Calculated properties

With PET-OMAD-S (machine-learned potential), we obtain for monoclinic YSc2AlN4 [P2/m] a bulk modulus of 191 GPa. Calculations on rock-salt NdS with MACE-MPA-0 (machine-learned potential) yield a bulk modulus of 83 GPa. Calculations on tetragonal InScN2 [P-4m2] with DFT (PBEsol) yield a bulk modulus of 141 GPa. With DFT-LDA, we obtain for rhombohedral Zn2SSe [R3m] a bulk modulus of 78 GPa. Calculations on rhombohedral PbSnI4 [R-3m] with rev-vdW-DF2 yield a bulk modulus of 14 GPa. Experimentally, Ag (Fm-3m) has a bulk modulus of 103.6 GPa (fcc, 298 K). Calculations on Ag [Fm-3m] with DFT (PBEsol) yield a bulk modulus of 119 GPa. Calculations on InAl2P3 [P3m1] (on the lattice of InAl2As3) with PET-OMAD-S (machine-learned potential) yield a bulk modulus of 47 GPa. With PET-OMat-S (machine-learned potential), we obtain for tetragonal MnPt6Ni5 [P4/mmm] a bulk modulus of 223 GPa. With PET-OMat-S (machine-learned potential), we obtain for tetragonal Ga2InPAs2 [I-4m2] a bulk modulus of 60 GPa. Calculations on rhombohedral In4AlN2Sb3 [R3m] with PET-MAD-S 1.6 (machine-learned potential) yield a bulk modulus of 59 GPa. Calculations on rhombohedral MgCdSn2O6 [R3] with PET-MAD-S 1.6 (machine-learned potential) yield a bulk modulus of 152 GPa. Calculations on hexagonal WS3 [P6/mmm] with DFT (PBE) yield a bulk modulus of 75 GPa.